Simulation summary

SrSb2 in P21/m / r2SCAN+rVV10 / sunlight absorbed by an opaque piece 52 % / daylight through a 10 nm film 24 % / width of hyperbolic range 0.00 eV / mean interband ε2 from 800 to 2500 nm 15